First-principles data

| crystal | system | method | remark | in-plane IR intensity per cell (x + y) [km/mol] |
|---|---|---|---|---|
| hydroxylated α-cristobalite SiO2(101) (single silanols, 4.9 OH/nm²) | band of the O-H stretch of hydrogen-bonded OH bonded to Si (one mode per cell) at the reacting site after the step O-SiMe3* + MgCp2 → O-Mg(C5H5)* + Si(C5H5)Me3 (earlier: SiMe3(NMe2) binds at O-H and loses NMe2 as HNMe2), computational cell 1.6 nm² in area | PBEsol | not checked against measurements; the product may have lower forms; rough, from few k-points | 1300 |